Simulation summary

BaYCuFeO5 (P4mm) was studied in r2SCAN+U, where its total magnetic moment per atom equals 0.00 Bohr magnetons per atom.

Within DFT-r2SCAN, MoCrP2 (Imm2, no. 44) is found to have a total magnetic moment per atom of 0.00 Bohr magnetons per atom.

Within DFT-r2SCAN, Mn3Cr3Se8 (R-3m) is found to have a total magnetic moment per atom of 1.64 Bohr magnetons per atom.

Within r2SCAN+U, CaCu3O4 (Cmmm, no. 65) is found to have a total magnetic moment per atom of 0.00 Bohr magnetons per atom.

Ti2RhPt9 (P4/mmm, no. 123) was studied in DFT-r2SCAN, where its total magnetic moment per atom equals 0.00 Bohr magnetons per atom.

RbK2NpF6 (P21/c, no. 14) was studied in DFT-r2SCAN, where its total magnetic moment per atom equals 0.40 Bohr magnetons per atom.

Bi2NiPtO8 (P2/m, no. 10) was studied in r2SCAN+U, where its total magnetic moment per atom equals 0.00 Bohr magnetons per atom.

K2NaPuBr6 (P21/c, no. 14) was studied in r2SCAN+U, where its total magnetic moment per atom equals 0.50 Bohr magnetons per atom.